DFT results

With r2SCAN+rVV10, we obtain for AgHf2Se4 (Fd-3m) a calculated band gap of 0.00 eV.